| Crystal | Symmetry | Theory | Crystallographic density D_x [g/cm3] | experiment |
|---|---|---|---|---|
| CaCu4MgO8 | I-4 | PBEsol | 5.20 | - |
| defect chalcopyrite CdIn2Te4 | I-4, tetragonal | rev-vdW-DF2 | 5.69 | density 5.9 g/cm³ (defect chalcopyrite) |